First-principles data

With PBEsol on r2SCAN geometries, we obtain for scandium impurity atoms dissolved in RhAl (Pm-3m, No. 221) (rich limits set by the pure elements or spontaneous vacancies, ignoring other compounds) (remark: the same calculation in r2SCAN missed its lab check) an equilibrium activation energy for diffusion by the Al vacancy mechanism, relative to its most stable site (Rh-rich limit) of 2.24 eV and a Q (V_Al mechanism, equilibrium, Al-rich, from the most stable site) of 4.18 eV.
With PBEsol on r2SCAN geometries, we obtain for iron impurity atoms dissolved in PtAl2 (Fm-3m, No. 225) (rich limits set by the pure elements or spontaneous vacancies, ignoring other compounds) (remark: the same calculation in r2SCAN missed its lab check) an equilibrium activation energy for diffusion by the Al vacancy mechanism, relative to its most stable site (Pt-rich limit) of 2.15 eV and a Q (V_Al mechanism, equilibrium, Al-rich, from the most stable site) of 5.34 eV.
Calculations on dissolved Bi in CuAl2 (I4/mcm) (rich limits set by the pure elements or spontaneous vacancies, ignoring other compounds) with RPBE on r2SCAN geometries (remark: the same calculation in r2SCAN missed its lab check; this route is in doubt) yield an equilibrium activation energy for diffusion by the Al vacancy mechanism, relative to its most stable site (Cu-rich limit) of 1.46 eV and a Q (V_Al mechanism, equilibrium, Al-rich, from the most stable site) of 1.69 eV.
Calculations on dissolved Fe in AuAl2 (Fm-3m) (rich limits set by the pure elements or spontaneous vacancies, ignoring other compounds) with PBEsol on r2SCAN geometries (remark: the same calculation in r2SCAN missed its lab check; this route is in doubt) yield an equilibrium activation energy for diffusion by the Al vacancy mechanism, relative to its most stable site (Au-rich limit) of 2.06 eV and a Q (V_Al mechanism, equilibrium, Al-rich, from the most stable site) of 4.57 eV.